Calculated properties

antipolar orthorhombic (Pbca) Hf0.5Zr0.5O2 with Al on 3.12% of the cation sites and H on 1.56% of the anion sites, stress-free, one quasi-random Zr16Hf15AlO63H cell; DFT-PBEsol (remark: not checked against measurements); shortest edge of the pseudocubic cell: 4.998 Å; middle edge of the pseudocubic cell: 5.043 Å; longest edge of the pseudocubic cell: 5.218 Å
single Ti adatom at a close-packed step on vicinal Pt(100); transition-state theory on RPBE with r2SCAN+rVV10's prefactor (remark: the same calculation in r2SCAN+rVV10 missed its lab check on barriers; the adatom is metastable, as it's lower once it enters or rearranges the surface); rate per path of descending the step by a hop (25 °C): 2.4e-12 s⁻¹; rate per path of descending the step by a hop (100 °C): 1.7e-07 s⁻¹; rate per path of descending the step by a hop (250 °C): 0.060 s⁻¹; rate per path of descending the step by a hop (400 °C): 71 s⁻¹
Zr_ad on free-standing ML h-BN; DFT-HSE06 (remark: the electrons may not be bound; such values missed their lab check); transition level above valence band (0/-1): 5.51 eV; transition level relative to the vacuum level (0/-1): -1.05 eV
H3PO4 attack on a Si(OH)3-OSi(OH)3 cluster representing SiO2 with Si–O bond rupture in aqueous medium, explicit solvation by 3 further H2O, 1 mol/L etchant, second pathway other than the lowest identified, proceeding associatively; PBE0-D3(BJ)/SMD//B3LYP-D4 (remark: this method missed its lab check); Gibbs energy barrier at 25 °C (largest rise from the reactants or any minimum reached first): 76.4 kJ/mol